Calculations on a 2D slab of NbWTe₂S₂ with DFT (PBE) (remark: doubtful: it includes the strain energy of another functional's geometry) yield a formation enthalpy of -0.6 eV/atom. With DFT (PBEsol), we obtain for NaTa₂O₆ in Fd-3m, cubic a formation enthalpy of -2.4 eV/atom. With DFT-LDA, we obtain for WVC₂ in Pmm2, orthorhombic (remark: doubtful: it includes the strain energy of another functional's geometry) a formation enthalpy of -0.2 eV/atom. With r2SCAN+D3(BJ), we obtain for a 2D slab of In₂SeS in P-3m1, trigonal (layer number N = 1) (remark: doubtful: it includes the strain energy of another functional's geometry) a formation enthalpy of -0.6 eV/atom. Calculations on K₂WBrCl₅ in I4mm, tetragonal with PET-OMat-S (machine-learned potential) yield a formation enthalpy of -1.5 eV/atom. Calculations on a sheet of Al2SeS in R3m (1 layer) with PBE+D3(BJ) yield a formation enthalpy of -0.7 eV/atom. Calculations on pyrite platinum diphosphide with DFT (PBEsol) yield a formation enthalpy of -0.8 eV/atom. With revPBE, we obtain for a 2D slab of dichromium pentoxide in Pmmn, orthorhombic (layer number N = 1) (remark: doubtful: it includes the strain energy of another functional's geometry) a formation enthalpy of -1.7 eV/atom. With DFT (PBEsol), we obtain for RbAuS in Cmcm, orthorhombic a formation enthalpy of -0.7 eV/atom. With DFT (PBEsol), we obtain for TaNbSe₈ in P422, tetragonal a formation enthalpy of -0.6 eV/atom. With r2SCAN meta-GGA, we obtain for Cu₂InGaW₄O₁₆ in C2, monoclinic a formation enthalpy of -2.0 eV/atom. With DFT-LDA, we obtain for Ga5P2As2Sb in R3m (remark: doubtful: it includes the strain energy of another functional's geometry) a formation enthalpy of -0.3 eV/atom. With PET-MAD-S 1.6 (machine-learned potential), we obtain for CsK₃Cl₄ in Pm-3m, cubic a formation enthalpy of -2.2 eV/atom. With DFT (PBEsol), we obtain for NbSbO₅ in Cc, monoclinic (remark: doubtful: it includes the strain energy of another functional's geometry) a formation enthalpy of -2.1 eV/atom. Calculations on a 2D slab of beta-gallium(II) selenide (layer number N = 1) with PBE+D3(BJ) yield a formation enthalpy of -0.5 eV/atom. With MACE-MPA-0+D3(BJ) (machine-learned potential), we obtain for YInGa₂Al₂N₆ in P1, triclinic a formation enthalpy of -1.0 eV/atom. Calculations on a 2D slab of MoSeTe in P2₁/m, monoclinic (layer number N = 1) with r2SCAN+D3(BJ) (remark: doubtful: it includes the strain energy of another functional's geometry) yield a formation enthalpy of -0.4 eV/atom. Calculations on PdPb₂ in I4/mcm, tetragonal with DFT (PBE) (remark: doubtful: it includes the strain energy of another functional's geometry) yield a formation enthalpy of -0.2 eV/atom. Calculations on ZrGe in Pnma with DFT (PBE) yield a formation enthalpy of -0.8 eV/atom. Calculations on thortveitite-type indium disilicate with DFT (PBE) (remark: doubtful: it includes the strain energy of another functional's geometry) yield a formation enthalpy of -2.2 eV/atom. Calculations on Si₆GeC₂Sn₃ in Cm, monoclinic with r2SCAN meta-GGA yield a formation enthalpy of 0.4 eV/atom. Calculations on a 2D slab of YCI in C2/m, monoclinic (layer number N = 1) with PET-OMAD-S (machine-learned potential) (remark: doubtful: it includes the strain energy of another functional's geometry) yield a formation enthalpy of -1.0 eV/atom. Calculations on V6As5P in P-62m with PET-OMat-S (machine-learned potential) yield a formation enthalpy of -0.5 eV/atom. Calculations on Zr3Ti4PdSi8 in Pm with MACE-MPA-0 (machine-learned potential) yield a formation enthalpy of -0.7 eV/atom.